Calculated properties

compound  system  method  remark  4th shortest Pt–Si interatomic distance [Å]  Pt–Si stretching force constant for the 4th nearest Si atom [eV/Å²]
4H-silicon carbide  Pt_{i}, 4H structure, charge-neutral  hybrid DFT (HSE06)  from a small supercell, whose images affect the defect strongly  2.49  4.7